Computed values

DFT (PBEsol) run on trigonal CdZn7O8 [#156], neutral vacancy on the oxygen sublattice (site 1 of 8), 48-atom cell, μi = μi(pure element) finished: formation energy = 3.85 eV
rSCAN run on rhombohedral RbTlBr3 [#148], neutral vacancy on the thallium sublattice (site 2 of 2), 40-atom cell, μi = μi(pure element) (remark: doubtful: it includes the strain energy of another functional's geometry) finished: formation energy = 2.16 eV